{"formula": "BaAgSn", "sg": "P-6m2", "xc": "DFT-PBEsol", "formation energy [eV atom⁻¹]": -0.51}
{"formula": "Si3GeC6", "sg": "#8", "case": "(100)-plane biaxial strain: +0.75%", "xc": "DFT-HSE06", "remark": "without LO-TO splitting", "highest phonon wavenumber at q = 0 (without LO–TO splitting) [cm⁻¹]": 989}